DFT results

Crystal	Symmetry	Method	Volume [Å³/atom]
Ga2SeS	R3m	r2SCAN+D3(BJ)	23.0